Computed values

| compound | symmetry | theory | energy above competing phases [meV/atom] | states at Fermi level [per eV per atom] |
|---|---|---|---|---|
| Sn4RuFe3Zr3Sc | Pm, monoclinic | r²SCAN | 122 | 0.40 |